Formula, Space group, Case, Method, Electronic DOS in a window of about ±0.4 eV centered on the Fermi energy [states/eV per atom]
zirconium nickel silicide (ZrNi2Si2), I4/mmm, "Re_Ni center, 1-in-10 replacement", BEEF-vdW, 0.544